* (010) TiWMnCo₃Ge₃ surface (space group Pmn2₁): DFT-r2SCAN (remark: on (010), with the saddle 0.42 eV below the gas) barrier to splitting gaseous NH3 in r2SCAN 0.00 eV
* HfNb₃N₆ (space group P2₁/m): DFT-r2SCAN volume 10.2 Å³/atom